DFT results

[r²SCAN] Gd,Ta-codoped polar orthorhombic ZrO2 (Pca2₁) with 6.25% Gd and 6.25% Ta on the cation sites, stress-free, one quasi-random Zr28Gd2Ta2O64 cell, uniform polarization reversal through the tetragonal structure (remark: not checked against measurements): ΔE(reversed − initial), same dopant site occupancy = -4.3 meV per formula unit, half of the polarisation reversal 2P_s along the c-axis = 50.6 μC/cm²
[r2SCAN+rVV10] polar orthorhombic (Pca21) Hf0.5Zr0.5O2 with Sc on 12.5% of the cation sites and Ta on 12.5% of the cation sites, stress-free, one quasi-random Hf12Zr12Sc4Ta4O64 cell, uniform polarization reversal with the polar and spacer layers swapping roles (remark: not checked against measurements): ΔE(reversed − initial), same dopant site occupancy = 1.2 meV per formula unit, half of the polarisation reversal 2P_s along the c-axis = 54.3 μC/cm²
[GGA-PBEsol] Pca2₁ Hf0.5Zr0.5O2 with 6.25% Ge on the cation sites, (111) film at 0% biaxial strain, one quasi-random Hf15Zr15Ge2O64 cell, uniform polarization reversal with the polar and spacer layers swapping roles (remark: not checked against measurements): ΔE(reversed − initial), same dopant site occupancy = -0.1 meV per formula unit, half of the polarisation reversal 2P_s along the c-axis = 45.7 μC/cm²
[r2SCAN+rVV10] polar orthorhombic (Pca21) HfO2 with Mg on 3.12% of the cation sites and compensating vacancies on 1.56% of the O sites, (111) film at +2% biaxial strain, one quasi-random Hf31MgO63 cell, uniform polarization reversal with the polar and spacer layers swapping roles (remark: not checked against measurements): ΔE(reversed − initial), same dopant site occupancy = 11.5 meV per formula unit, half of the polarisation reversal 2P_s along the c-axis = 45.8 μC/cm², P_s along the film normal = 26.1 μC/cm²
[LDA] Sc,Ta-codoped polar orthorhombic ZrO2 (Pca2₁) with 6.25% Sc and 6.25% Ta on the cation sites, stress-free, one quasi-random Zr28Sc2Ta2O64 cell, uniform polarization reversal with the polar and spacer layers swapping roles (remark: not checked against measurements): ΔE(reversed − initial), same dopant site occupancy = 1.1 meV per formula unit, half of the polarisation reversal 2P_s along the c-axis = 56.8 μC/cm²
[LDA] polar orthorhombic (Pca21) Hf0.25Zr0.75O2 with Ce on 3.12% of the cation sites, stress-free, one quasi-random Zr24Hf7CeO64 cell, uniform polarization reversal with the polar and spacer layers swapping roles (remark: not checked against measurements): ΔE(reversed − initial), same dopant site occupancy = -1.0 meV per formula unit, half of the polarisation reversal 2P_s along the c-axis = 55.1 μC/cm²
[r2SCAN+rVV10] polar orthorhombic (Pca21) Hf0.25Zr0.75O2 with uncompensated vacancies on 6.25% of the O sites, stress-free, one quasi-random Zr24Hf8O60 cell, uniform polarization reversal with the polar and spacer layers swapping roles (remark: not checked against measurements; an electronic state is unsure; a structure wasn't relaxed in its final electronic state): ΔE(reversed − initial), same dopant site occupancy = 16.9 meV per formula unit
[r2SCAN+rVV10] Pca2₁ Hf0.25Zr0.75O2 with 6.25% Ce on the cation sites, stress-free, one quasi-random Zr23Hf7Ce2O64 cell, uniform polarization reversal with the polar and spacer layers swapping roles (remark: not checked against measurements): ΔE(reversed − initial), same dopant site occupancy = -1.2 meV per formula unit, half of the polarisation reversal 2P_s along the c-axis = 51.3 μC/cm²
[LDA] charge-compensated Al/Si co-doped polar orthorhombic HfO2 (Pca2_1) with Al on 6.25% and Si on 3.12% of cation sites and vacancies on 1.56% of O sites, stress-free, one quasi-random Hf29Al2SiO63 cell, uniform polarization reversal with the polar and spacer layers swapping roles (remark: not checked against measurements): ΔE(reversed − initial), same dopant site occupancy = 23.4 meV per formula unit, half of the polarisation reversal 2P_s along the c-axis = 40.9 μC/cm²
[LDA] polar orthorhombic (Pca21) ZrO2 with Gd on 6.25% of the cation sites and compensating vacancies on 1.56% of the O sites, (001) film at +2% biaxial strain, one quasi-random Zr30Gd2O63 cell, uniform polarization reversal with the polar and spacer layers swapping roles (remark: not checked against measurements): ΔE(reversed − initial), same dopant site occupancy = 1.1 meV per formula unit, half of the polarisation reversal 2P_s along the c-axis = 44.6 μC/cm²
[r²SCAN] ferroelectric orthorhombic (Pca2_1) Hf0.75Zr0.25O2 with 1.56% uncompensated oxygen vacancies (per O site), stress-free, one quasi-random Hf24Zr8O63 cell, uniform polarization reversal with the polar and spacer layers swapping roles (remark: not checked against measurements): ΔE(reversed − initial), same dopant site occupancy = 8.1 meV per formula unit, half of the polarisation reversal 2P_s along the c-axis = 52.2 μC/cm²
[r²SCAN] polar orthorhombic (Pca21) ZrO2 with In on 3.12% of the cation sites and Nb on 3.12% of the cation sites, stress-free, one quasi-random Zr30InNbO64 cell, uniform polarization reversal with the polar and spacer layers swapping roles (remark: not checked against measurements): ΔE(reversed − initial), same dopant site occupancy = -0.3 meV per formula unit, half of the polarisation reversal 2P_s along the c-axis = 51.3 μC/cm²
[GGA-PBEsol] cation–anion codoped Pca2₁ ZrO2 (Al on 3.12% of cation sites, F on 1.56% of anion sites), stress-free, one quasi-random Zr31AlO63F cell, uniform polarization reversal with the polar and spacer layers swapping roles (remark: not checked against measurements): ΔE(reversed − initial), same dopant site occupancy = 15.2 meV per formula unit, half of the polarisation reversal 2P_s along the c-axis = 50.0 μC/cm²
[r²SCAN] Lu,Nb-codoped polar orthorhombic ZrO2 (Pca2₁) with 12.5% Lu and 12.5% Nb on the cation sites, stress-free, one quasi-random Zr24Lu4Nb4O64 cell, uniform polarization reversal with the polar and spacer layers swapping roles (remark: not checked against measurements): ΔE(reversed − initial), same dopant site occupancy = -3.7 meV per formula unit, half of the polarisation reversal 2P_s along the c-axis = 50.5 μC/cm²
[r²SCAN] polar orthorhombic (Pca21) ZrO2 with Al on 6.25% of the cation sites and Ta on 6.25% of the cation sites, stress-free, one quasi-random Zr28Al2Ta2O64 cell, uniform polarization reversal with the polar and spacer layers swapping roles (remark: not checked against measurements): ΔE(reversed − initial), same dopant site occupancy = 7.3 meV per formula unit, half of the polarisation reversal 2P_s along the c-axis = 40.0 μC/cm²
[GGA-PBEsol] cation–anion codoped Pca2₁ HfO2 (Sc on 3.12% of cation sites, F on 1.56% of anion sites), stress-free, one quasi-random Hf31ScO63F cell, uniform polarization reversal with the polar and spacer layers swapping roles (remark: not checked against measurements): ΔE(reversed − initial), same dopant site occupancy = 16.4 meV per formula unit, half of the polarisation reversal 2P_s along the c-axis = 53.3 μC/cm²